Formula  Space group  Theory  Energy of formation [eV per atom]
W2IrRh5  Amm2, no. 38  PBEsol  -0.32
YPt2Al  R-3m, no. 166  optB88-vdW  -1.18